Computed values

Within PBE+D3, Li2GaAlO4 (C2/m) (+2% biaxial strain in the (001) plane, other dimensions held) is found to have a theoretical band gap of 4.38 eV.